Crystal & Space group & Theory & Remark & E_mix (ref. BiScO3 and BiTiO3, both R3c) [meV per atom] \\
\hline
TiScBi2O6 & R3 & GGA-PBEsol & doubtful: the cell and its end members may not have kept one structure & 17.03 \\